DFT results

We ran GFN1-xTB (tight binding) on ordered InP0.25As0.75 in P-43m, cubic (-0.8% uniaxial strain along [111]) and found that its energy relative to the unstrained cell is 0.261 meV/atom and its uniaxial stress, positive in tension is -0.397 GPa.
We ran GFN1-xTB (tight binding) on wurtzite AlAs (+1.5% biaxial strain in the (0001) plane) and found that its energy relative to the unstrained cell is 4.099 meV/atom and its mean in-plane stress, positive in tension is 1.972 GPa.